Simulation summary

r2SCAN gives Ca4Al6O12Te in I-43m a formation energy from the elements of -3.21 eV/atom.
r2SCAN gives SnSr3I2 in No. 71 a formation energy from the elements of -1.34 eV/atom.